{"compound": "ZrTi₇Ni₅", "space_group": "#44", "method": "r²SCAN", "Zr atomic magnetic moment μ(Zr) [μB]": 0.10}
{"compound": "Y5Mg4Ru4", "space_group": "I4/m", "method": "r²SCAN", "shortest Mg–Ru distance [Å]": 2.73, "shortest Y–Ru distance [Å]": 2.82}
{"compound": "FeIr4Zn2Ge", "space_group": "P4/mmm", "system": "193Ir Mössbauer spectrum", "method": "r²SCAN", "δ(Ir) relative to metallic Ir [mm/s]": -1.00}
{"compound": "Rb₄Sc₃USe₈", "space_group": "#166", "method": "r2SCAN+rVV10", "Sc-3d N(EF) per eV per Sc atom": 0.11, "U-6d N(EF) per eV per U atom": 0.078, "U-5f N(EF) per eV per U atom": 0.52, "Se-4p N(EF) per eV per Se atom": 0.017}